DFT results

When tetragonal Mn$_5$WSc$_2$B$_2$ (space group P4/mbm) is calculated with r2SCAN, the magnetisation is 0.89 T and the spin polarisation at Fermi level is -3 %.

We ran r2SCAN on hexagonal GaCo$_2$Sr (space group P6$_3$/mmc) and found that its wavelength (dip in reflectance) is 580 nm and its reflectance (dip in reflectance) is 44 %.